First-principles data

Task: estimate the r²SCAN-D4//ωB97X-D3(BJ) result for the gas-phase DEA reaction CH3CHF2 + e⁻ → CH3CHF⁻ + F (parent molecule: 1,1-difluoroethane) (remark: not checked against measurements).
Answer: thermochemical threshold energy at 0 K 5.14 eV

Task: estimate the PBE0-D3(BJ)//ωB97X-D3(BJ) result for the gas-phase dissociative electron attachment e⁻ + Co(CO)3(NO) → Co(CO)3⁻ + NO (remark: not checked against measurements; the double hybrid and the other functionals disagree).
Answer: thermochemical threshold energy at 0 K 0.30 eV